| Crystal | Symmetry | Case | Method | Remark | Result | observed |
|---|---|---|---|---|---|---|
| In4Al4S7I | P1 | middle dopant pair | r2SCAN | - | average DOS within approximately ±0.4 eV of the Fermi level 0.080 states/eV per atom | - |
| Ba2AgGa4Ge3 | P-4m2 | neutral gallium-site vacancy (site 1 of 3), supercell size: 30 atoms | HSE06 | - | average DOS within approximately ±0.4 eV of the Fermi level 0.273 states/eV per atom | - |
| NaCu4S4 | P-3m1 | chlorine substitutional on sulfur (next to 3 Cu and 1 S), x_Cl = 25% | PBEsol | - | average DOS within approximately ±0.4 eV of the Fermi level 0.687 states/eV per atom | - |
| VCu7Ru | Imm2 | - | HSE03 | - | average DOS within approximately ±0.4 eV of the Fermi level 0.365 states/eV per atom | - |
| Sr6Ga9Al13Zn2 | C222 | far pair | r2SCAN | - | average DOS within approximately ±0.4 eV of the Fermi level 0.223 states/eV per atom; defect pairing energy (negative when pairing is favourable) 0.070 eV | - |
| CaCuBN | P4/nmm | neutral copper-site vacancy, supercell size: 32 atoms | PBEsol | - | average DOS within approximately ±0.4 eV of the Fermi level 0.273 states/eV per atom | - |
| Al4SiN2S | Fmm2 | - | HSE06 | - | average DOS within approximately ±0.4 eV of the Fermi level 0.135 states/eV per atom | - |
| Y3Rh2AuIn3 | P31m | neutral In-on-Rh antisite, 27-atom cell | PBEsol | - | average DOS within approximately ±0.4 eV of the Fermi level 0.582 states/eV per atom | - |
| bcc Fe | Im-3m | - | PBEsol | - | average DOS within approximately ±0.4 eV of the Fermi level 0.940 states/eV per atom; spin polarisation in the vicinity of the Fermi level 35.76 %; maximum site-projected spin moment 2.111 μ_B | ordered moment = 2.22 μB (bcc, for Fe, polarised neutron diffraction) |
| YSi2 | P6/mmm | Sb substituting for Y, 1 in 8 | MGGAC | - | average DOS within approximately ±0.4 eV of the Fermi level 0.516 states/eV per atom | - |
| hexagonal ZrO | - | ruthenium substitutional on zirconium (6-fold site), site fraction 1/18 | HISS | - | average DOS within approximately ±0.4 eV of the Fermi level 0.167 states/eV per atom | - |
| Hf2Zr3NbN6 | P4mm | carbon substitutional on nitrogen (next to 1 Hf and 5 Zr), x_C = 16.7% | WC | - | average DOS within approximately ±0.4 eV of the Fermi level 0.292 states/eV per atom | - |
| L12 MnNi3 | Pm-3m | chromium substitutional on nickel, site fraction 1/24 | PBEsol | doubtful | average DOS within approximately ±0.4 eV of the Fermi level 1.069 states/eV per atom; spin polarisation in the vicinity of the Fermi level 14.32 %; total spin moment per cell 32.69 μ_B; maximum site-projected spin moment 3.042 μ_B | - |
| Sc2Cr2CSi2 | C2/m | neutral silicon-on-carbon antisite defect, supercell size: 28 atoms | LDA | - | average DOS within approximately ±0.4 eV of the Fermi level 0.467 states/eV per atom | - |
| CaPtP | P2_13 | - | PBEsol | doubtful: the average over energy may be far from the value at the Fermi level itself, and can even change the other way | average DOS within approximately ±0.4 eV of the Fermi level 0.329 states/eV per atom | - |
| SrLi2AlSe4 | I222 | - | r2SCAN | - | average DOS within approximately ±0.4 eV of the Fermi level 0.696 states/eV per atom | - |
| Fe2CoGa | P4/mmm | palladium substitutional on cobalt, site fraction 1/8 | BEEF-vdW | - | average DOS within approximately ±0.4 eV of the Fermi level 0.745 states/eV per atom; spin polarisation in the vicinity of the Fermi level -63.40 %; total spin moment per cell 47.52 μ_B; maximum site-projected spin moment 2.473 μ_B | - |
| ordered Hf0.75Ti0.25As | P3m1 | - | PBEsol | - | average DOS within approximately ±0.4 eV of the Fermi level 0.354 states/eV per atom | - |
| Pt3Cu2 | P-3m1 | Zn substituting for Cu, 1 in 14 | HSE06 | - | average DOS within approximately ±0.4 eV of the Fermi level 0.455 states/eV per atom | - |
| RuIr3 | I4/mmm | iron substitutional on iridium (site 2 of 2), site fraction 1/24 | r2SCAN | - | average DOS within approximately ±0.4 eV of the Fermi level 0.850 states/eV per atom; spin polarisation in the vicinity of the Fermi level -1.01 %; maximum site-projected spin moment 3.166 μ_B | - |
| Nb2MoSi2 | P4/mbm | - | LDA | - | average DOS within approximately ±0.4 eV of the Fermi level 0.647 states/eV per atom | - |
| Fe2Co5Ni3 | P3m1 | - | HISS | - | average DOS within approximately ±0.4 eV of the Fermi level 0.265 states/eV per atom; spin polarisation in the vicinity of the Fermi level -25.99 %; maximum site-projected spin moment 3.058 μ_B | - |
| Nb4CuSi | P4/mcc | palladium substitutional on copper, site fraction 1/8 | PBEsol | - | average DOS within approximately ±0.4 eV of the Fermi level 0.879 states/eV per atom | - |
| LaAg4Sn | F-43m | - | AM05 | - | average DOS within approximately ±0.4 eV of the Fermi level 0.487 states/eV per atom | - |
| Pt2ZnSi2 | C2/m | germanium substitutional on silicon, x_Ge = 25% | r2SCAN | - | average DOS within approximately ±0.4 eV of the Fermi level 0.257 states/eV per atom | - |
| Mg3RuPd2Sn3 | P-62m | - | HSEsol | - | average DOS within approximately ±0.4 eV of the Fermi level 0.325 states/eV per atom | - |
| BaPdGa6 | P4/mmm | neutral palladium-on-gallium antisite defect (next to 3 Ga and 2 Pd), supercell size: 32 atoms | r2SCAN | - | average DOS within approximately ±0.4 eV of the Fermi level 0.341 states/eV per atom | - |
| BaZn2Al | R-3m | - | vdW-DF-C09 | - | average DOS within approximately ±0.4 eV of the Fermi level 0.629 states/eV per atom | - |
| YbRh2Si2 | I4/mmm | - | r2SCAN+rVV10 | - | average DOS within approximately ±0.4 eV of the Fermi level 2.146 states/eV per atom | - |
| Ag3GaTe4 | I-42m | neutral boron interstitial defect, supercell size: 32 atoms | r2SCAN | - | average DOS within approximately ±0.4 eV of the Fermi level 0.476 states/eV per atom | - |
| MgLaRhGe2 | I-4m2 | - | r2SCAN+SOC | - | average DOS within approximately ±0.4 eV of the Fermi level 0.486 states/eV per atom | - |
| beta-Ti3Au | Pm-3n | Cr substituting for Au, 1 in 8 | r2SCAN | - | average DOS within approximately ±0.4 eV of the Fermi level 1.156 states/eV per atom | - |